First-principles data

Within r2SCAN meta-GGA, the Σ51 (117)[1-10] symmetric tilt grain boundary in CsCl-type RhAl (remark: not checked against measurements) is found to have a grain-boundary energy γGB of 1.336 J m-2 and a Vxs/A of 0.36 Å. Within r2SCAN meta-GGA, the Σ89 (13 3 0)[001] symmetric tilt grain boundary in bcc Mo (remark: this method missed its lab check) is found to have a grain-boundary energy γGB of 2.102 J m-2 and a Vxs/A of 0.23 Å. Within r2SCAN meta-GGA, the Σ3 (55-7)/(-1-13) [1-10] asymmetric tilt grain boundary in gold, fcc phase (remark: this method missed its lab check; a lower structure may exist; may depend on the cell's size) is found to have a grain-boundary energy γGB of 0.27 J m-2 and a Vxs/A of 0.26 Å. the asymmetric 10.9° tilt grain boundary about [0001], (1 -2 1 0)/(1 -3 2 0) in hcp Ru was studied in DFT (PBEsol) (remark: not checked against measurements; a lower structure may exist), where its grain-boundary energy γGB equals 1.63 J m-2.